| Compound | Case | Theory | Remark | Vertical photoionization energy for electron emission from charge state -5 [eV] |
|---|---|---|---|---|
| monoclinic HfO2 | Rh replacing Hf, total spin moment of 1 μB in the -4 charge state and 0 μB in the -5 charge state | HSE06 | one charge is never the lowest (negative U); such energies were too low in their lab check | 1.71 |